Calculated properties

ωB97M-V//ωB97X-D3(BJ) predicts that the product complex of the gas-phase ligand exchange AlH(CH3)2 + AlH3 → AlH2(CH3) + AlH2(CH3) (spin singlet) (remark: not checked against measurements) has a H(298 K) − ΣH(free reactants, 298 K) of -140.1 kJ/mol.
PBE0-D3(BJ)//ωB97X-D3(BJ) (ωB97X-V for some structures) predicts that the reactant complex of the gas-phase abstraction Ni(acac)2 + Cl → Ni(CH3C(O)CHC(CH2)O)(acac) + HCl (quartet; acac: acetylacetonate) (remark: not checked against measurements; a ground state's spin is unsure) has a H(298 K) − ΣH(free reactants, 298 K) of -114.9 kJ/mol.
ωB97M-V//ωB97X-D3(BJ) predicts that the reactant complex (RC) for the abstraction TiF4(g) + CH3(g) → TiF3(g) + CH3F(g) (2S+1 = 2) (remark: not checked against measurements) has a H(298 K) − ΣH(free reactants, 298 K) of -7.7 kJ/mol.
PW6B95-D3(BJ)//ωB97X-D3(BJ) gives the product adduct of the vapor-phase abstraction step TiF4 + H → TiF3 + HF (2S+1 = 2) (remark: not checked against measurements) a H(298 K) − ΣH(free reactants, 298 K) of -67.3 kJ/mol.
r2SCAN-D4//ωB97X-D3(BJ) gives the reactant complex of the gas-phase ligand exchange Cu(Me-amd) + BH3 → CuH + BH2N(C(CH3)(NCH3))(CH3) (singlet; Me-amd: N,N'-dimethylacetamidinate) (remark: not checked against measurements) a H(298 K) − ΣH(free reactants, 298 K) of -164.3 kJ/mol.
PW6B95-D3(BJ)//ωB97X-D3(BJ) gives the product complex of the gas-phase oxygen transfer MoCl4 + N2O → MoOCl4 + N2 (triplet electronic state) (remark: not checked against measurements) a H(298 K) − ΣH(free reactants, 298 K) of -151.3 kJ/mol.
r2SCAN-D4//ωB97X-D3(BJ) predicts that the reactant complex of the gas-phase protolysis WH2Cp2 + HI → WHCp2I + H2 (spin singlet) (remark: not checked against measurements) has a H(298 K) − ΣH(free reactants, 298 K) of -36.6 kJ/mol.
PW6B95-D3(BJ)//ωB97X-D3(BJ) predicts that the product complex for the gas-phase silylation reaction Rh(CH2CHCH2)(CO)2 + SiH4 → Rh(SiH3)(CO)2 + CH3CHCH2 (spin singlet) (remark: not checked against measurements) has a H(298 K) − ΣH(free reactants, 298 K) of -39.7 kJ/mol.
r2SCAN-D4//ωB97X-D3(BJ) (ωB97X-V for some structures) gives an intermediate in the gas-phase formation of MoClF4 and AlCl2F from MoF5 and AlCl3 via ligand exchange (doublet, with both the old and the new bonds) (remark: not checked against measurements) a H(298 K) − ΣH(free reactants, 298 K) of -150.4 kJ/mol.
PW6B95-D3(BJ)//ωB97X-D3(BJ) predicts that an intermediate in the gas-phase formation of MoH(O)Cl2 and Al(CH3)2Cl from MoOCl3 and AlH(CH3)2 via ligand exchange (doublet, with both the old and the new bonds) (remark: not checked against measurements) has a H(298 K) − ΣH(free reactants, 298 K) of -162.5 kJ/mol.
ωB97M-V//ωB97X-D3(BJ) gives the product complex for the gas-phase silylation reaction CuCl + Si2Cl6 → Cu(SiCl3) + SiCl4 (spin singlet) (remark: not checked against measurements) a H(298 K) − ΣH(free reactants, 298 K) of -94.0 kJ/mol.
r2SCAN-D4//ωB97X-D3(BJ) predicts that the product complex of the gas-phase protolysis Ti(N(CH3)2)4 + HCOOH → Ti(N(CH3)2)3(HCOO) + HN(CH3)2 (spin singlet) (remark: not checked against measurements) has a H(298 K) − ΣH(free reactants, 298 K) of -134.9 kJ/mol.
PW6B95-D3(BJ)//ωB97X-D3(BJ) gives an intermediate in the gas-phase formation of TaClI4 and Al(CH3)2I from TaI5 and Al(CH3)2Cl via ligand exchange (on the singlet surface, new bonds made with the old ones still present) (remark: not checked against measurements) a H(298 K) − ΣH(free reactants, 298 K) of -95.5 kJ/mol.
PBE0-D3(BJ)//ωB97X-D3(BJ) predicts that an intermediate of the gas-phase ligand exchange HfI4 + Al(CH3)2Cl → HfClI3 + Al(CH3)2I (singlet, with both the old and the new bonds) (remark: not checked against measurements) has a H(298 K) − ΣH(free reactants, 298 K) of -77.9 kJ/mol.
PBE0-D3(BJ)//ωB97X-D3(BJ) gives the Si(OCH3)3(CH2CH2CH3)···Si(OH)(CH3)(OSiH3)2 pre-reactive complex leading to Si(CH3)(OSiH3)2(OSi(OCH3)2(CH2CH2CH3)) + CH3OH in the gas phase (singlet; second reactant: a molecular model of a silanol beside a methyl; surface modeled: a low-k organosilicate) (remark: not checked against measurements) a H(298 K) − ΣH(free reactants, 298 K) of -47.8 kJ/mol.
PW6B95-D3(BJ)//ωB97X-D3(BJ) predicts that the pre-reaction complex of the gas-phase insertion AlCl3 + SiCl2 → Al(SiCl3)Cl2 (spin singlet) (remark: not checked against measurements) has a H(298 K) − ΣH(free reactants, 298 K) of -91.7 kJ/mol.